Simulation summary

| Formula | Case | Functional | Remark | Binding energy Eb of the aluminum 2p3/2 level with respect to the vacuum level of the surface without adsorbates (calibrated to one measured line) [eV] |
|---|---|---|---|---|
| hydroxylated α-Al2O3(0001) termination with 15.3 μ-OH/nm² | surface Al atom (bonded to 5 O; 1.4 Å below the adsorbate-free surface's top heavy atom) beside the adsorbed product of the step O-H* + MoCl5 → O-MoCl4* + HCl, adsorbate coverage of 0.73 per nm² | PBEsol ΔSCF on r2SCAN+rVV10 geometries | its lab check passed, but had no case like this; its calibration, in a metal, may not carry over; the product may have lower forms | 77.63 |